Calculated properties

transition-state theory on optB88-vdW//r2SCAN+rVV10 (no better than guessing on published processes) gives the initial uptake of (2,4-dimethylpentadienyl)(ethylcyclopentadienyl)ruthenium after the inhibitor aniline (100 Pa; a full layer wherever it stays) on bare TiN(100) surface relative to an amorphous Si₃N₄ surface with NH₂ and NH densities of 4.3 and 4.3 nm⁻² (precursor partial pressure 10 Pa) (remark: r2SCAN+rVV10 missed its lab check on sticking probabilities; first steps on ideal surfaces, not a film's selectivity; one patch of a glass that a learned potential made; the limits are for a further step that takes 1 s or no time; the slab has a lower form; this approach missed its lab check on selectivity; uptake on Si3N4 may be too low; uptake on TiN(100) is rough) a lower limit of log10 of the uptake rate on TiN(100) over that on Si3N4 (150 °C) of -57.1 and a upper limit of log10 of the uptake rate on TiN(100) over that on Si3N4 (150 °C) of -49.1.